According to r2SCAN, Sn dissolved in Ru₂Al₃ (I4/mmm) (chemical-potential range limited by precipitation of the pure elements or by vacancies forming spontaneously, without other compounds as competing phases) (remark: this method missed its lab check; this route is in doubt) has an equilibrium activation energy for diffusion by the Ru vacancy mechanism, relative to its most stable site (Ru-rich limit) of 8.58 eV, a Ru-rich equilibrium activation enthalpy of diffusion via V_Al, with its most stable site as the zero of energy of 3.22 eV, an Al-rich equilibrium activation enthalpy of diffusion via V_Ru, with its most stable site as the zero of energy of 3.78 eV and an equilibrium activation energy for diffusion by the Al vacancy mechanism, relative to its most stable site (Al-rich limit) of 4.80 eV.

According to r2SCAN+rVV10, Zn ad-cluster of 4 atoms on Ir(111) (unreacted adsorbed state) (remark: this method missed its lab check; a larger cell may hold a lower, longer shape) has a total energy difference, heaped or upright configuration minus flat-lying configuration of 1.11 eV.

According to ωB97M-V//r2SCAN+rVV10, BCl₃ adsorbed on the α-quartz SiO₂(0001) surface bearing 9.7 F atoms per nm² (molecularly adsorbed at 0.70 per nm²) (remark: not checked against measurements) has an adsorption energy (negative if bound) of -0.29 eV.

At the DD-PBE0 on HSE06 geometries level, magnesium replacing silicon in β-SiC (3C polytype, charge -1, spin 1/2, about C3v symmetry, nucleus: Si with 4 C at 1.82 to 1.90 Å, 3.78 Å from the atom with the most spin, mean of 6 alike) shows a Voronoi spin population of the atom of -0.001 electrons.